Calculations on Fe2Co4PbSi (R-3m) (-0.5% biaxial strain in the (0001) plane) with PBEsol yield a density of states within about 0.2 eV of the Fermi level of 0.633 states/eV per atom, a spin polarisation near the Fermi level of -23.93 % and a largest spin moment on one atom of 2.716 μB.
With PBEsol, we obtain for Al4 Co1 Rh1 (P4/mmm, no. 123) a density of states within about 0.2 eV of the Fermi level of 0.435 states/eV per atom.